Calculated properties

[r²SCAN] tetragonal Ga2Zr3 [P4/mbm, tetragonal]: colour CIELAB (L*) = 70, colour CIELAB (a*) = 0.00, colour CIELAB (b*) = 1, colour CIELAB (C*) = 1
[r²SCAN] tetragonal Ba2GaPd3Sn4 [P-4m2, tetragonal]: colour CIELAB (L*) = 80, colour CIELAB (a*) = 1, colour CIELAB (b*) = 17, colour CIELAB (C*) = 17
[r²SCAN] monoclinic Cu9Ti [C2/m, monoclinic]: colour CIELAB (L*) = 85, colour CIELAB (a*) = -3, colour CIELAB (b*) = 2, colour CIELAB (C*) = 3
[r2SCAN+rVV10] monoclinic Ba2LaS4Sr [P2/m, monoclinic]: colour CIELAB (L*) = 33, colour CIELAB (a*) = -1, colour CIELAB (b*) = -14, colour CIELAB (C*) = 14
[r²SCAN] orthorhombic PtRhW [Imm2, orthorhombic]: colour CIELAB (L*) = 82, colour CIELAB (a*) = 0.00, colour CIELAB (b*) = -2, colour CIELAB (C*) = 2
[r²SCAN] tetragonal CrFeV2 [P4/mmm, tetragonal]: colour CIELAB (L*) = 78, colour CIELAB (a*) = 0.00, colour CIELAB (b*) = -2, colour CIELAB (C*) = 2
[r²SCAN] orthorhombic Ni5PtSc6 [Cmmm, orthorhombic]: colour CIELAB (L*) = 65, colour CIELAB (a*) = 7, colour CIELAB (b*) = -1, colour CIELAB (C*) = 7
[r²SCAN] hexagonal Al2LaPd3 [P6/mmm, hexagonal]: colour CIELAB (L*) = 80, colour CIELAB (a*) = -4, colour CIELAB (b*) = 14, colour CIELAB (C*) = 15